Simulation summary

At the r²SCAN+D3(BJ) level, AgSbS16F6 (space group C2/c, #15) (pressure: 0.5 GPa) (remark: doubtful: two programs disagree under rVV10) shows an electron effective mass of 1.94 m_e.